compound, symmetry, case, functional, result, experiment
CsNbWO6, Imma, "neutral Cs vacancy, 36-atom cell", PBEsol, average outward displacement of the defect's nearest neighbors 0.021 Å; greatest distance moved by any host atom 0.210 Å, -
Mg2CaSb2, No. 164, "(10-11)-oriented surface, 17.7 Å film", r2SCAN, ionization energy 5.16 eV, -
Sb2S3, R-3m, "sheet, 2 layers", HSEsol, computed E_g (direct) 0.935 eV, "bulk Sb2S3 (Pnma): smallest direct gap = 1.72 eV (single crystal, direct, optical absorption)"
Si2CGe, Pmn21, "(110) surface, 9.2 Å film", rSCAN, average DOS within approximately ±0.2 eV of the Fermi level 0.179 states/eV per atom, -
RuCS, No. 31, -, AM05, average DOS within approximately ±0.2 eV of the Fermi level 0.215 states/eV per atom, -
ordered Ga0.6Al0.4As0.6Sb0.4, No. 119, -, PBE, bulk modulus B 55 GPa, -
ferroelectric lithium niobate, -, "(11-20)-oriented surface, 7.8 Å film", PBE, ionization energy 7.17 eV, -
InCsI2, No. 164, "(10-10)-oriented surface, 4.5 Å film", r2SCAN, conduction band minimum below the vacuum level 2.73 eV, -